Task: estimate the r2SCAN+rVV10 result for ilmenite-type NiTiO3.
Answer: density 5.17 g/cm³, energy above competing phases -13 meV/atom and cohesive energy 6.20 eV/atom
In experiments on it, the density is 5 g/cm³ (hexagonal, 298 K).

Q: What does PET-OMAD give for PbSb2O6-type SrSb2O6 (space group P-31m, trigonal)?
A: The rise of pressure for each kelvin at fixed volume and 300 K by a learned potential is 1.02 MPa/K.